Calculated properties

formula & space group & system & lab value & theory & theoretical band gap [eV] \\
\hline
ScMgLa2 & Pmm2 & - & - & r2SCAN+SOC & 0.00 \\
cubic CrNi$_{3}$S$_{4}$ & P$\bar{4}$3m & - & - & HSE06 & 0.00 \\
trigonal CdBe$_{5}$S$_{5}$Se & P3m1 & - & - & r²SCAN & 2.30 \\
tetragonal CSi$_{2}$ & I4$_{1}$/amd & - & - & SCAN & 0.00 \\
tetragonal In$_{5}$P$_{2}$Sb$_{3}$ & I$\bar{4}$m2 & - & - & HSE06 & 0.34 \\
rhombohedral Ba$_{3}$LaY$_{3}$O$_{9}$ & R3 & - & - & HISS+SOC & 5.70 \\
tetragonal TiSiO$_{4}$ & I$\bar{4}$ & biaxial ε$_{∥}$ = +1.5%, (001) plane & - & GW (G0W0 from HSE06) & 7.69 \\
SiO2 & C2221 & - & SiO2 (α-quartz, P3121): band gap 8.9 eV & HSE06 & 7.51 \\
tetragonal Fe$_{5}$MoGe$_{2}$ & P$\bar{4}$m2 & - & - & HSE06 & 0.00 \\
orthorhombic SnTe$_{2}$ & Fdd2 & - & - & PBEsol & 0.48 \\
tetragonal Nb$_{2}$Cr & I4/mcm & - & - & r2SCAN+SOC & 0.00 \\
tetragonal IrNiCu$_{4}$ & P4/mmm & - & - & r2SCAN+rVV10 & 0.00 \\